According to r2SCAN, Sr6ScGa(BO3)6 (R-3) has a maximum polar-mode LO frequency ωLO of 1346 cm-1.